Calculated properties

formula	system	theory	remark	result
silanol-terminated SiO2 (α-cristobalite, (101) face) with 4.9 single ≡Si–OH sites per nm²	N atom (in a molecule with no bond to the surface; bonded to 2 C and Sn) of intact adsorbed Sn(NMe2)4, surface coverage 0.61 nm⁻²	HSE06 ΔSCF on r2SCAN+rVV10 geometries	its lab check passed, but had no case like this	core-level N 1s binding energy (from the vacuum level of the adsorbate-free surface, calibrated to one measured line) 404.35 eV
β-Si3N4(0001) with 6.0 NH2 and 6.0 NH per nm²	surface N atom (bonded to 2 H and Si, and to Ga of the adsorbate; donating an H bond to N; level with the adsorbate-free surface's top heavy atom) beside the adsorbed product of the step N-GaEt2* + NH3 → N-GaEt(NH2)* + C2H6 (earlier: GaEt3 binds at N-H and loses Et as C2H6), coverage 0.67 per nm²	PBEsol ΔSCF on r2SCAN+rVV10 geometries	its lab check passed, but had no case like this; the product may have lower forms	core-level N 1s binding energy (from the vacuum level of the adsorbate-free surface, calibrated to one measured line) 402.98 eV; core-level N 1s binding-energy shift (relative to the substrate's own line) 2.43 eV
clean (0001) surface of ruthenium	N atom (bonded to 2 C and Ta; one of 2 alike) of intact adsorbed Ta(NMe2)5, surface coverage 0.99 nm⁻²	r2SCAN ΔSCF on r2SCAN+rVV10 geometries	its lab check passed, but had no case like this; at best metastable, as a reacted form is lower; the hole is probably overscreened in this small cell; a charge-transfer final state, so the main line may lie higher	core-level N 1s binding energy (from the Fermi level, calibrated to one measured line) 397.78 eV